Computed values

r²SCAN run on interfacial Bi in the Mo(110)/Ti-TiN(111) coincidence interface (Ti-terminated TiN), most favorable segregation site, 1 solute per 0.98 nm², supercell with 14:13 surface cells, rotation angle 0.8°, in-plane strains in TiN of 0.2% and -2.7% (remark: an idealized interface, with no sites tried inside the TiN) finished: shortest Bi-Ti distance from the solute = 2.77 Å, shortest Bi-Mo distance from the solute = 2.83 Å, shortest Bi-N distance from the solute = 3.65 Å, Bader charge of the Bi solute = -0.73 e, Voronoi volume of the Bi solute = 17.7 Å³